Calculated properties

| compound | symmetry | method | result |
|---|---|---|---|
| tetragonal Ca₂BeSi₂O₇ | P4̄2₁m, tetragonal | r²SCAN | mean linear thermal expansion coefficient at room temperature within the full quasi-harmonic approximation (r2SCAN) 8.1 10⁻⁶/K; proportion of the positive part of the thermal expansion coefficient α at room temperature cancelled by phonons with Grüneisen parameter γ < 0, from the r2SCAN functional 0.0 % |
| NaPd2In | I4/mmm | r²SCAN | mean linear thermal expansion coefficient at room temperature within the full quasi-harmonic approximation (r2SCAN) 22.4 10⁻⁶/K; proportion of the positive part of the thermal expansion coefficient α at room temperature cancelled by phonons with Grüneisen parameter γ < 0, from the r2SCAN functional 0.0 %; E·⟨αL⟩² (⟨αL⟩ from r2SCAN at room temperature) 35.8 J/(m³ K²) |
| HoPdPb | P-62m | r²SCAN | mean linear thermal expansion coefficient at room temperature within the full quasi-harmonic approximation (r2SCAN) 15.3 10⁻⁶/K; proportion of the positive part of the thermal expansion coefficient α at room temperature cancelled by phonons with Grüneisen parameter γ < 0, from the r2SCAN functional 4 % |
| rock-salt LaSe | Fm3̄m, cubic | r2SCAN+rVV10 | mean linear thermal expansion coefficient at room temperature within the full quasi-harmonic approximation (r2SCAN) 10.7 10⁻⁶/K; proportion of the expansion from positive-γ modes canceled by negative-γ modes at room temperature in r²SCAN 1 % |
| rhombohedral Tm₂Zn₁₇ | R3̄m, rhombohedral | r²SCAN | mean linear thermal expansion coefficient at room temperature within the full quasi-harmonic approximation (r2SCAN) 20.5 10⁻⁶/K; proportion of the positive part of the thermal expansion coefficient α at room temperature cancelled by phonons with Grüneisen parameter γ < 0, from the r2SCAN functional 0.0 %; E·⟨αL⟩² (⟨αL⟩ from r2SCAN at room temperature) 51.6 J/(m³ K²) |
| MoZn9 | P-3m1 | r²SCAN | mean linear thermal expansion coefficient at room temperature within the full quasi-harmonic approximation (r2SCAN) 20.2 10⁻⁶/K; proportion of the expansion from positive-γ modes canceled by negative-γ modes at room temperature in r²SCAN 0.0 % |
| hexagonal YSiB | P6̄m2, hexagonal | r2SCAN, fully quasi-harmonic | mean linear thermal expansion coefficient at room temperature within the full quasi-harmonic approximation (r2SCAN) 8.6 10⁻⁶/K |
| tetragonal MgTcP | P4/nmm, tetragonal | r²SCAN | mean linear thermal expansion coefficient at room temperature within the full quasi-harmonic approximation (r2SCAN) 9.0 10⁻⁶/K; proportion of the positive part of the thermal expansion coefficient α at room temperature cancelled by phonons with Grüneisen parameter γ < 0, from the r2SCAN functional 0.0 % |
| orthorhombic BaMg₂Ge₂O₇ | Cmcm, orthorhombic | r²SCAN | mean linear thermal expansion coefficient at room temperature within the full quasi-harmonic approximation (r2SCAN) 0.6 10⁻⁶/K; proportion of the positive part of the thermal expansion coefficient α at room temperature cancelled by phonons with Grüneisen parameter γ < 0, from the r2SCAN functional 76 %; lowest axial thermal expansivity at room temperature from DFT with the r2SCAN functional -22.7 10⁻⁶/K |
| cubic LiSn₃ | F4̄3m, cubic | r²SCAN | mean linear thermal expansion coefficient at room temperature within the full quasi-harmonic approximation (r2SCAN) 13.3 10⁻⁶/K; proportion of the positive part of the thermal expansion coefficient α at room temperature cancelled by phonons with Grüneisen parameter γ < 0, from the r2SCAN functional 6 %; thermal pressure coefficient αK_T in the Dulong–Petit limit from r2SCAN 1.42 MPa/K |
| LaEu3Pd4 | Im-3m | r²SCAN | mean linear thermal expansion coefficient at room temperature within the full quasi-harmonic approximation (r2SCAN) 18.8 10⁻⁶/K; proportion of the positive part of the thermal expansion coefficient α at room temperature cancelled by phonons with Grüneisen parameter γ < 0, from the r2SCAN functional 3 % |
| NaLi2Br3 | P-3m1 | r2SCAN, fully quasi-harmonic | mean linear thermal expansion coefficient at room temperature within the full quasi-harmonic approximation (r2SCAN) 90.8 10⁻⁶/K |
| tetragonal CaLaTc₄Si₄ | P4/mmm, tetragonal | r²SCAN | mean linear thermal expansion coefficient at room temperature within the full quasi-harmonic approximation (r2SCAN) 7.5 10⁻⁶/K; proportion of the expansion from positive-γ modes canceled by negative-γ modes at room temperature in r²SCAN 0.0 % |
| tetragonal MgAl₂S₄ | I4̄, tetragonal | r2SCAN, fully quasi-harmonic | mean linear thermal expansion coefficient at room temperature within the full quasi-harmonic approximation (r2SCAN) 6.3 10⁻⁶/K |
| LuNiCd5 | Cmcm | r²SCAN | mean linear thermal expansion coefficient at room temperature within the full quasi-harmonic approximation (r2SCAN) 23.5 10⁻⁶/K; proportion of the expansion from positive-γ modes canceled by negative-γ modes at room temperature in r²SCAN 0.0 % |
| hexagonal Tm₂Ir₉B₆ | P6/mmm, hexagonal | r²SCAN | mean linear thermal expansion coefficient at room temperature within the full quasi-harmonic approximation (r2SCAN) 6.6 10⁻⁶/K; proportion of the positive part of the thermal expansion coefficient α at room temperature cancelled by phonons with Grüneisen parameter γ < 0, from the r2SCAN functional 0.0 % |
| zinc-blende BeS | - | r²SCAN | mean linear thermal expansion coefficient at room temperature within the full quasi-harmonic approximation (r2SCAN) 6.8 10⁻⁶/K; proportion of the expansion from positive-γ modes canceled by negative-γ modes at room temperature in r²SCAN 0.0 % |
| monoclinic NdCo₂B₂ | P2₁/c, monoclinic | r²SCAN | mean linear thermal expansion coefficient at room temperature within the full quasi-harmonic approximation (r2SCAN) 6.6 10⁻⁶/K; proportion of the positive part of the thermal expansion coefficient α at room temperature cancelled by phonons with Grüneisen parameter γ < 0, from the r2SCAN functional 0.0 % |
| monoclinic Nd₂MgPtO₆ | P2₁/c, monoclinic | r²SCAN | mean linear thermal expansion coefficient at room temperature within the full quasi-harmonic approximation (r2SCAN) 7.3 10⁻⁶/K; proportion of the positive part of the thermal expansion coefficient α at room temperature cancelled by phonons with Grüneisen parameter γ < 0, from the r2SCAN functional 0.0 % |
| cubic CoNiBeSi | F4̄3m, cubic | r²SCAN | mean linear thermal expansion coefficient at room temperature within the full quasi-harmonic approximation (r2SCAN) 9.8 10⁻⁶/K; proportion of the positive part of the thermal expansion coefficient α at room temperature cancelled by phonons with Grüneisen parameter γ < 0, from the r2SCAN functional 0.0 % |
| Be2SiS4 | I-42m | r2SCAN, fully quasi-harmonic | mean linear thermal expansion coefficient at room temperature within the full quasi-harmonic approximation (r2SCAN) 7.6 10⁻⁶/K |
| orthorhombic Mo₄Ni₃Al₅B₄ | Pmmm, orthorhombic | r²SCAN | mean linear thermal expansion coefficient at room temperature within the full quasi-harmonic approximation (r2SCAN) 8.8 10⁻⁶/K; proportion of the positive part of the thermal expansion coefficient α at room temperature cancelled by phonons with Grüneisen parameter γ < 0, from the r2SCAN functional 0.0 % |
| CoP3 | Im-3 | r²SCAN | mean linear thermal expansion coefficient at room temperature within the full quasi-harmonic approximation (r2SCAN) 6.0 10⁻⁶/K; proportion of the positive part of the thermal expansion coefficient α at room temperature cancelled by phonons with Grüneisen parameter γ < 0, from the r2SCAN functional 0.0 % |